DFT results

gas-phase reaction La(NHMe)3 → LaH(NHMe)2 + HN=CH2 by ωB97M(2)//PBE0-D3(BJ) (remark: not checked against measurements; the saddle lies below the separated products) -> activation enthalpy at 298 K (one step) 124.4 kJ/mol
the gas-phase reaction P(NEt2)3 → PH(NEt2)2 + EtN=CHMe by r²SCAN-D4//PBE0-D3(BJ) (remark: not checked against measurements) -> activation enthalpy at 298 K (one step) 232.1 kJ/mol
the gas-phase reaction TiF4 + SiH4 → TiHF3 + SiH3F by ωB97M-V//PBE0-D3(BJ) (remark: not checked against measurements) -> activation enthalpy at 298 K (one step, from separated reactants) 106.8 kJ/mol, Gibbs energy of activation at 298 K and 1 bar (one step, from separated reactants) 144 kJ/mol, Gibbs energy of activation at 500 K and 1 bar (one step, from separated reactants) 170 kJ/mol, Gibbs energy of activation at 700 K and 1 bar (one step, from separated reactants) 197 kJ/mol
gas-phase reaction Hf(CH3)2Cp2 + Si(O)(OSiH3)2 → Hf(OSi(OSiH3)2(cyclo[CHCHCHCHCH]))(CH3)2Cp, second reactant: a molecular model of a silanone, which is an Si=O; surface modeled: silica by PBE0-D3(BJ)//ωB97X-D3(BJ) (remark: not checked against measurements) -> activation enthalpy at 298 K (from separated reactants, singlet path) -11.7 kJ/mol
gas-phase reaction Ta(OtBu)5 → Ta(OH)(OtBu)4 + Me2C=CH2 by r²SCAN-D4//ωB97M-V (remark: not checked against measurements) -> activation enthalpy at 298 K (one step) 181.6 kJ/mol
gas-phase reaction Hf(CH3O)3Cp + cyclo[NHSiH2NHSiH2] → Hf(cyclo[NSiH2NHSiH2])(CH3O)2Cp + CH3OH, second reactant: a molecular model of a silazane ring of two Si; surface modeled: silicon nitride by r²SCAN-D4//ωB97X-D3(BJ) (remark: not checked against measurements; the saddle lies below the separated products; a structure keeps a stray imaginary mode) -> activation enthalpy at 298 K (from separated reactants, singlet path) 29.1 kJ/mol
gas-phase reaction ScEt3 + NH3 → ScEt2(NH2) + C2H6 by CCSD(T)//PBE0-D3(BJ) (remark: not checked against measurements; the reactants first form a complex; the barrier from the reactants' complex may be much higher) -> activation enthalpy at 298 K (one step, from separated reactants) -48.2 kJ/mol
the gas-phase oxidative addition Ir(MeCp) + NH3 → IrH(MeCp)(NH2) by ωB97M-V//ωB97X-D3(BJ) (remark: this method missed its lab check on activation energies; strong spin-orbit coupling is left out) -> activation enthalpy at 298 K (from separated reactants, triplet path) -67.1 kJ/mol
gas-phase reaction MoEt6 → MoHEt5 + C2H4 by CCSD(T)//PBE0-D3(BJ) (remark: not checked against measurements) -> activation enthalpy at 298 K (one step) 84.2 kJ/mol
gas-phase reaction Hf(CH3O)(MeCp)2(CH3) + SiH3OH → Hf(OSiH3)(CH3O)(MeCp)(CH3) + MeCpH, second reactant: a molecular model of a lone silanol, in its smallest model; surface modeled: silica; MeCpH: 1-methylcyclopentadiene by PW6B95-D3(BJ)//ωB97X-D3(BJ) (remark: not checked against measurements) -> activation enthalpy at 298 K (from separated reactants, singlet path) 58.5 kJ/mol
reaction CuCl(g) + SiH2Cl2(g) → Cu(SiHCl2)(g) + HCl(g) by ωB97M-V//ωB97X-D3(BJ) (remark: not checked against measurements) -> activation enthalpy at 298 K (from separated reactants, singlet path) 94.5 kJ/mol
gas-phase reaction SiH3(NHMe) → SiH4 + HN=CH2 by ωB97M(2)//PBE0-D3(BJ) (remark: not checked against measurements) -> activation enthalpy at 298 K (one step) 344.6 kJ/mol